Simulation summary

Within HSE03, a sheet of Bi2InSbTe6 (remark: doubtful) is found to have an ionisation energy of 5.3 eV.
Within rev-vdW-DF2, ordered Al₀.₇₅In₀.₂₅As₀.₂₅Sb₀.₇₅(112̄0) (space group R3m, no. 160) (8.7 Å thin film) is found to have an ionisation energy of 4.7 eV.
A two-dimensional structure of ordered AlSe₀.₅S₀.₅ was studied in DFT-r2SCAN, where its ionisation energy equals 6.3 eV.
rocksalt lithium iodide(110) (8.4 Å thin film) was studied in HSE06@PBE, where its ionisation energy equals 6.5 eV. As measured, LiI (Fm-3m) has an ionisation energy of 7.3 eV (photoemission threshold).